compound, space group, case, method, remark, {001} Wulff area fraction [%]
Ir2CuP2Br, I4/mmm, face: (0 0 1), r2SCAN, with most of the surface rearranged, 67
orthorhombic Ir2Ca5ICl, "Aea2, #41", -, r2SCAN, -, 65